gas-phase reaction HfEt4 + NH3 → HfEt3(NH2) + C2H6; PBE0-D3(BJ) (remark: not checked against measurements; the barrier from the reactants' complex may be much higher); activation enthalpy at 298 K (one step, from separated reactants) 16.1 kJ/mol; activation entropy at 298 K and 1 bar (one step, from separated reactants) -171 J/(mol K)
clean TiN(100) surface, (1-ethyl-1,4-cyclohexadiene)(ethylbenzene)ruthenium adsorbed on a full inhibitor layer of pyridine (bound by pyridine → C5H4N* + ½ H2; 4.5 per nm²), less one molecule per cell,, slab cell with a surface area of 1.78 nm²; optB88-vdW//r²SCAN+rVV10 (remark: not checked against measurements; its electronic state is in doubt); molecular adsorption energy (negative if bound) -0.80 eV
isolated system of one neutral arsenic atom and one neutral ruthenium atom, lowest-lying state found, unrestricted orbitals; scalar-relativistic r²SCAN; net number of unpaired spins (0.35 Å apart) 1; net number of unpaired spins (0.4 Å apart) 1; net number of unpaired spins (0.45 Å apart) 1; net number of unpaired spins (0.5 Å apart) 3; net number of unpaired spins (0.6 Å apart) 1; net number of unpaired spins (0.7 Å apart) 1
gas-phase reaction Ti(nPr)(OMe)3 → Ti(OMe)3 + nPr; a collision-limit estimate on ωB97M(2)//PBE0-D3(BJ) (remark: not checked against measurements); log10 of an upper bound on the high-pressure rate constant in s⁻¹ (200 °C) -3.6; log10 of an upper bound on the high-pressure rate constant in s⁻¹ (300 °C) 0.8; log10 of an upper bound on the high-pressure rate constant in s⁻¹ (400 °C) 3.9
clean GaN(0001)-2×2 with Ga adatoms, band of the antisymmetric stretch of H bonded to two Ga (mixed with the symmetric stretch of H bonded to two Ga; one mode per cell) at the reacting site after the step H2(g) → H* + H* (at an adatom and the nearest rest atom (bare Ga and bare Ga)), A_cell = 1.0 nm²; rev-vdW-DF2 (remark: the product may have lower forms); harmonic wavenumber 1346 cm-1
Nb (Im-3m), cleavage on the (110) plane; DFT (r2SCAN) (remark: this method missed its lab check; leaves out plastic flow and lattice trapping); Griffith mode-I fracture toughness (lowest over the crack front's directions) 0.56 MPa m^0.5; Griffith mode-I fracture toughness (highest over the crack front's directions) 0.62 MPa m^0.5
transition state for B diffusion into Al-terminated Al3Ta(110), B coverage 1.4 atoms/nm², between the most stable subsurface sites at depths of up to 2.15 Å and 2.15–5 Å; rev-vdW-DF2; largest displacement of a host atom 0.63 Å; strain energy of the host lattice 1.63 eV
reaction RhH(PF3)4(g) + SiH3N(CH3)2(g) → RhSi(s) + 4 PF3(g) + CH3NCH2(g) + 5/2 H2(g); ωB97M-V with measured sublimation enthalpies and rev-vdW-DF2's formation energy of the solid (remark: this method missed its lab check); reaction enthalpy at 298 K 1.16 eV
Mo on Cu(111)-supported pseudomorphic bilayer Zn (one adatom); transition-state theory on r²SCAN+rVV10 (remark: not checked against measurements; the adatom is metastable, as it's lower once it enters or rearranges the surface; functionals disagree on its spin; the added element's arrangement is assumed; only a scale, as the barrier is under 3 kT); rate per path of hopping in the easiest direction (100 °C) 8.2e+11 s⁻¹; rate per path of hopping in the easiest direction (250 °C) 1.6e+12 s⁻¹; rate per path of hopping in the easiest direction (400 °C) 2.4e+12 s⁻¹
Ti-doped monoclinic Hf0.5Zr0.5O2 (P21/c) with 6.25% of cation sites substituted, epitaxial constraint: polar phase (111), biaxial strain -1%, orientation of lowest energy for this phase, 1 SQS, Hf15Zr15Ti2O64; DFT (r2SCAN) (remark: not checked against measurements; the monoclinic phase is strongly distorted); shortest edge of the pseudocubic cell 5.055 Å; middle edge of the pseudocubic cell 5.164 Å; longest edge of the pseudocubic cell 5.385 Å
Ru(0001)-p(2×2)-O (θ = 1/4, hcp sites), N atom (in C6H14NSi; bonded to 2 C and Si) of reacted SiH3(NiPr2) (split into C6H14NSi (on O and Ru) and 3 × H (on Ru)), coverage = 0.99/nm2; RPBE ΔSCF on r²SCAN+rVV10 geometries (remark: its lab check passed, but had no case like this; other products may be lower); core-level N 1s binding energy (from the Fermi level, calibrated to one measured line) 397.68 eV
aqueous [NbO(OH)4(H2O)]⁻, octahedral, singlet; ωB97M-V/SMD//B3LYP-D4 with 12 explicit outer waters; mean total intrinsic atomic orbital charge on the outer waters -0.29 e
a-InGaZnO (In:Ga:Zn = 2:2:1), O atom (bonded to 2 In and 1 Ga at 1.85 to 2.16 Å), defect-free, melt-quenched sample 2; r²SCAN with semicore states (remark: such values missed their lab check; a learned potential made the glass); quadrupole coupling C_Q of ¹⁷O 4.48 MHz
amorphous In-Zn oxide (In:Zn = 1:3), O atom (bonded to 1 In and 3 Zn; 3.07 Å from the defect) at an O vacancy holding one H (charge +1; as H on metal; the missing O was bonded to 1 In and 3 Zn; nearest metals Zn at 1.7 Å, In at 2.1 Å, Zn at 2.2 Å, Zn at 2.5 Å and Zn at 3.1 Å); DFT (r2SCAN) (remark: such values missed their lab check; a learned potential made the glass); quadrupole coupling C_Q of ¹⁷O 1.87 MHz; field-gradient asymmetry η 0.80
a-InGaZnO4 cooled at a rate of 270 × 10¹² K/s, O atom (bonded to 1 In, 1 Ga and 2 Zn; 2.83 Å from the defect) at an O vacancy holding two H (charge 0; as two H on metals; the missing O was bonded to 2 In and 2 Zn; nearest metals Zn at 1.8 Å, Zn at 2.0 Å, In at 2.2 Å, Ga at 3.4 Å and Ga at 3.5 Å); DFT (r2SCAN) (remark: not checked against measurements; a learned potential made the glass; includes a lasting rearrangement of the glass; with the core hole its sign may differ); initial-state O 1s binding-energy shift (relative to its element's mean in the defect-free film) 0.30 eV; initial-state O 1s binding-energy shift (relative to the same atom without the defect) 0.24 eV
gaseous IrOI⁺, doublet, cation of: iodooxoiridium; r²SCAN-D4//ωB97X-D3(BJ) (remark: a ground state's spin is unsure); electronic energy of the quartet relative to the doublet 0.10 eV